ordered Cd0.6Hg0.4S [R3m, no. 160], neutral S_Hg center (site 1 of 2), 30-atom cell, chemical potentials of the pure elements; r2SCAN; formation energy: 2.3 eV
InGa2Bi3 [P3m1, no. 156], neutral Li_i center, 24-atom cell, chemical potentials of the pure elements; revPBE (remark: doubtful: it includes the strain energy of another functional's geometry); formation energy: -0.4 eV
ordered Cd0.5Zn0.5Se [R3m, no. 160], neutral V_Se center (next to 3 Cd and 1 Zn), biaxially strained by +2% in the (0001) plane ({111} in cubic notation), cell of 28 atoms, elemental reference states; PBEsol; formation energy: 2.3 eV
MnFe [Pm-3m, no. 221], neutral V_Fe center, 32-atom cell, Fe-rich growth conditions; PET-OMat-S (machine-learned potential); formation energy: 1.6 eV